Task: estimate the rev-vdW-DF2 result for BH3(a) → BH2(a) + H(a) on Ir(111) precovered with 1.9 hexafluoroacetylacetonato ligands/nm² (1.61 nm² cell, hfac: hexafluoroacetylacetonate) (remark: this method missed its lab check on clean surfaces' barriers; no saddle was found on the path).
Answer: energy of the highest point on the proposed path relative to the adsorbed reactant 0.21 eV and proposed-path peak energy vs. separately adsorbed products 0.16 eV

Task: estimate the r2SCAN+rVV10//rev-vdW-DF2 result for the reaction Al(Me-amd)(C2H5)* → Al(Me-amd)* + C2H5* on Al-terminated Ni2Al3(10-11) (Me-amd: N,N'-dimethylacetamidinate) (remark: the same calculation in rev-vdW-DF2 missed its lab check; the barrier may be far too high, as the top wasn't joined to the reactant; no saddle, as the path falls straight to the products).
Answer: energy of the highest point on the proposed path relative to the adsorbed reactant 1.45 eV

Q: What does optB88-vdW//rev-vdW-DF2 give for surface Ni(CO)4 splitting into Ni(CO)3 and CO, all adsorbed, on Ni/Si-terminated NiSi(111) precovered with 5.2 Cl per nm² (A = 1.16 nm²) (remark: the same calculation in rev-vdW-DF2 missed its lab check on clean surfaces' barriers; an adsorbed state may be short-lived; the barrier may be far too high, as the path may not begin at the reactant's lowest pose; the layer rearranges into a higher form than its reference, and a lower one may exist; the search may have missed a lower arrangement of the layer; the barrier may be far too high, as the top wasn't joined to the reactant; no saddle, as the path falls straight to the products)?
A: The energy of the highest point on the proposed path relative to the adsorbed reactant is 1.01 eV.

Q: What does r2SCAN+rVV10//rev-vdW-DF2 give for the reaction Hf(HN(CH3)2)(N(CH3)2)2(NH2)* → Hf(N(CH3)2)2(NH2)* + HN(CH3)2* on Hf/N-terminated HfN(100) (remark: the same calculation in rev-vdW-DF2 missed its lab check; the barrier may be far too high, as the top wasn't joined to the reactant; no saddle, as the path falls straight to the products)?
A: The energy of the highest point on the proposed path relative to the adsorbed reactant is 0.83 eV.

Q: What does r2SCAN+rVV10//rev-vdW-DF2 give for the reaction Al(CH3CH(CH2)CH3)3* → Al(CH3CH(CH2)CH3)2* + CH3CH(CH2)CH3* on Al-terminated θ-CuAl2(001) precovered with 1.6 hfac per nm² (1.83 nm² cell, hfac: hexafluoroacetylacetonate) (remark: the same calculation in rev-vdW-DF2 missed its lab check on clean surfaces' barriers; the surface itself rearranges; it may split as it lands; the barrier may be far too high, as the top wasn't joined to the reactant; no saddle, as the path falls straight to the products)?
A: The energy of the highest point on the proposed path relative to the adsorbed reactant is 0.03 eV.

Task: estimate the RPBE//rev-vdW-DF2 result for the surface reaction SiH2Cl2* → SiH2Cl* + Cl* on silicon-terminated TaSi2(10-12) precovered with 7.9 CH3/nm² (A = 1.53 nm²) (remark: the surface itself rearranges; an adsorbed state may be short-lived; it may split as it lands; the layer has a lower arrangement that the search missed; the layer rearranges into a higher form than its reference, and a lower one may exist; the barrier may be far too high, as the top wasn't joined to the reactant; no saddle, as the path falls straight to the products; further bonds break past the saddle; the reactant is unbound in this method, so this means little).
Answer: energy of the highest point on the proposed path relative to the adsorbed reactant 3.13 eV

Task: estimate the optB88-vdW//rev-vdW-DF2 result for the reaction cyclo[C(CH3)CH(Si)CHCHCH]* → (MeCp)* + Si* on Sc/Si-terminated ScSi(010) (axes c < a < b) (remark: the same calculation in rev-vdW-DF2 missed its lab check; no saddle, as the path falls straight to the products).
Answer: energy of the highest point on the proposed path relative to the adsorbed reactant 0.09 eV

Task: estimate the rev-vdW-DF2 result for the elementary step Mo(PF3)4* + * → Mo(PF3)3* + PF3* on Si-terminated Mo5Si3(110) (remark: this method missed its lab check; no saddle was found on the path).
Answer: energy of the highest point on the proposed path relative to the adsorbed reactant 0.76 eV